First-principles data

Within DFT (r2SCAN), monoclinic Mg2Pd2Ga in C2/c, No. 15 is found to have an Im ε_inter at ħω = 0.5 eV of 80, an Im ε_inter at ħω = 0.75 eV of 61, an Im ε_inter at ħω = 1 eV of 47, an Im ε_inter at ħω = 1.25 eV of 29, an Im ε_inter at ħω = 1.5 eV of 20 and an Im ε_inter at ħω = 2 eV of 16.
Within DFT (r2SCAN), In8Bi in I4/mmm is found to have an Im ε_inter at ħω = 3 eV of 7.3 and an Im ε_inter at ħω = 5 eV of 1.3.
Within DFT (r2SCAN), La7Zn in Fm-3m is found to have an Im ε_inter at ħω = 3 eV of 7.0 and an Im ε_inter at ħω = 5 eV of 5.1.
tetragonal LiAcPt2In in I-4m2, No. 119 was studied in DFT (r2SCAN), where its Im ε_inter at ħω = 3 eV equals 12 and its Im ε_inter at ħω = 5 eV equals 5.3.
BaAu2GaSi in P4/nmm was studied in DFT (r2SCAN), where its Im ε_inter at ħω = 3 eV equals 8.3 and its Im ε_inter at ħω = 5 eV equals 6.2.
Y2Mg3Pd2 in C2/m was studied in DFT (r2SCAN), where its Im ε_inter at ħω = 0.5 eV equals 74, its Im ε_inter at ħω = 0.75 eV equals 57, its Im ε_inter at ħω = 1 eV equals 38, its Im ε_inter at ħω = 1.25 eV equals 27, its Im ε_inter at ħω = 1.5 eV equals 22 and its Im ε_inter at ħω = 2 eV equals 13.
Within DFT (r2SCAN), monoclinic Ba2Pd6ZnSn in C2/m, No. 12 is found to have an Im ε_inter at ħω = 3 eV of 10 and an Im ε_inter at ħω = 5 eV of 3.8.
SrSn3 in P4mm was studied in DFT (r2SCAN), where its Im ε_inter at ħω = 0.5 eV equals 95, its Im ε_inter at ħω = 0.75 eV equals 75, its Im ε_inter at ħω = 1 eV equals 58, its Im ε_inter at ħω = 1.25 eV equals 43, its Im ε_inter at ħω = 1.5 eV equals 32 and its Im ε_inter at ħω = 2 eV equals 21.
Within DFT (r2SCAN), orthorhombic Ta5VW6 in Immm, No. 71 is found to have an Im ε_inter at ħω = 0.5 eV of 28, an Im ε_inter at ħω = 0.75 eV of 21, an Im ε_inter at ħω = 1 eV of 21, an Im ε_inter at ħω = 1.25 eV of 22, an Im ε_inter at ħω = 1.5 eV of 22 and an Im ε_inter at ħω = 2 eV of 17.
Within DFT (r2SCAN), Mg3Rh3Zn in Cmmm is found to have an Im ε_inter at ħω = 3 eV of 9.8 and an Im ε_inter at ħω = 5 eV of 6.4.
Within DFT (r2SCAN), tetragonal Cr2Mn3Ga in P4/mmm, No. 123 is found to have an Im ε_inter at ħω = 3 eV of 16 and an Im ε_inter at ħω = 5 eV of 10.
orthorhombic Ag3In2Ga in Cmcm, No. 63 was studied in DFT (r2SCAN), where its Im ε_inter at ħω = 3 eV equals 7.4 and its Im ε_inter at ħω = 5 eV equals 3.0.
trigonal Cm2SiAt2 in P-3m1, No. 164 was studied in r²SCAN+rVV10, where its Im ε_inter at ħω = 3 eV equals 4.6 and its Im ε_inter at ħω = 5 eV equals 8.9.
Within DFT (r2SCAN), orthorhombic HfTi2S in Cmcm, No. 63 is found to have an Im ε_inter at ħω = 3 eV of 16 and an Im ε_inter at ħω = 5 eV of 8.9.
Within DFT (r2SCAN), hexagonal UOs2 in P63/mmc, No. 194 is found to have an Im ε_inter at ħω = 3 eV of 23 and an Im ε_inter at ħω = 5 eV of 13.
cubic TiFe3C in Pm-3m, No. 221 was studied in DFT (r2SCAN), where its Im ε_inter at ħω = 0.5 eV equals 20, its Im ε_inter at ħω = 0.75 eV equals 21, its Im ε_inter at ħω = 1 eV equals 21, its Im ε_inter at ħω = 1.25 eV equals 24, its Im ε_inter at ħω = 1.5 eV equals 28 and its Im ε_inter at ħω = 2 eV equals 24.
tetragonal RhZn2In in I4/mmm, No. 139 was studied in DFT (r2SCAN), where its Im ε_inter at ħω = 3 eV equals 17 and its Im ε_inter at ħω = 5 eV equals 13.
tetragonal SrMg3In4 in P4/mmm, No. 123 was studied in DFT (r2SCAN), where its Im ε_inter at ħω = 0.5 eV equals 111, its Im ε_inter at ħω = 0.75 eV equals 67, its Im ε_inter at ħω = 1 eV equals 53, its Im ε_inter at ħω = 1.25 eV equals 32, its Im ε_inter at ħω = 1.5 eV equals 21 and its Im ε_inter at ħω = 2 eV equals 12.
Ca2Pd5Sn in I4mm was studied in DFT (r2SCAN), where its Im ε_inter at ħω = 3 eV equals 12 and its Im ε_inter at ħω = 5 eV equals 5.9.
cubic TiMnRu2 in Fm-3m, No. 225 was studied in DFT (r2SCAN), where its Im ε_inter at ħω = 0.5 eV equals 89, its Im ε_inter at ħω = 0.75 eV equals 70, its Im ε_inter at ħω = 1 eV equals 54, its Im ε_inter at ħω = 1.25 eV equals 37, its Im ε_inter at ħω = 1.5 eV equals 28 and its Im ε_inter at ħω = 2 eV equals 27.
monoclinic La4RuRh2 in C2/m, No. 12 was studied in DFT (r2SCAN), where its Im ε_inter at ħω = 3 eV equals 18 and its Im ε_inter at ħω = 5 eV equals 8.3.
Sn3SeS2 in C2/c was studied in r²SCAN+rVV10, where its Im ε_inter at ħω = 3 eV equals 21 and its Im ε_inter at ħω = 5 eV equals 5.7.
orthorhombic Sr2Ir2ZnGa in Ibam, No. 72 was studied in DFT (r2SCAN), where its Im ε_inter at ħω = 3 eV equals 13 and its Im ε_inter at ħω = 5 eV equals 3.8.
Within DFT (r2SCAN), trigonal BaLaPt2Zn2 in P-3m1, No. 164 is found to have an Im ε_inter at ħω = 0.5 eV of 36, an Im ε_inter at ħω = 0.75 eV of 26, an Im ε_inter at ħω = 1 eV of 27, an Im ε_inter at ħω = 1.25 eV of 27, an Im ε_inter at ħω = 1.5 eV of 26 and an Im ε_inter at ħω = 2 eV of 12.